| Formula | Space group | Method | Density of states within about 0.2 eV of the Fermi energy [states/eV per atom] |
|---|---|---|---|
| W<sub>7</sub>Ta | C2/m | DFT-LDA | 0.398 |